DFT results

PBEsol ΔSCF on r²SCAN+rVV10 geometries gives an F atom (bonded to Hf of the surface; accepting an H bond from O) of reacted SiMe3F (split into C3H9Si (on O) and F (on Hf)) on hydroxylated monoclinic HfO2(-111), with 2.3 terminal OH and 2.3 bridging OH per nm² (coverage 0.76 per nm²) (remark: its lab check passed, but had no case like this; other products may be lower) a F 1s binding energy (referenced to the vacuum level of the adsorbate-free surface, calibrated to one measured line) of 689.28 eV.